First-principles data

chalcopyrite ZnSiAs2, at 3 GPa / PBEsol / unit-cell edge length a: 5.527 angstrom / c: 10.80 angstrom / volumetric mass density: 4.901 g cm⁻³ / nearest-neighbor distance averaged over all atoms: 2.360 angstrom / shortest center-to-vertex distance in the As coordination polyhedron: 2.344 angstrom / longest As–X distance (X = first-shell neighbor): 2.406 angstrom [observed: ZnSiAs2 (I-42d) at ambient pressure: density 4.69 g/cm³ (298 K, pycnometry); ZnSiAs2 (chalcopyrite, I-42d) at ambient pressure: a = 5.61, c = 10.88 Å (298 K)]
PtNiTe4 (P2/m, #10) / PBEsol+DMFT / largest long-lived d-shell local moment in the paramagnetic state: 0.039 Bohr magnetons / largest instantaneous d-electron local moment: 0.757 Bohr magnetons / m*/m_band: 1.024
β-RuP4 (P-1, #2) / r²SCAN+D3(BJ)-ATM / computed bandgap: 1.32 eV [observed: band gap 0.64 eV (h, triclinic, powder, 400 to 550 K, thermal gap, twice the resistivity activation energy, resistivity vs temperature)]
MgZnAl (Cmcm, #63) / PBEsol / B0: 60 GPa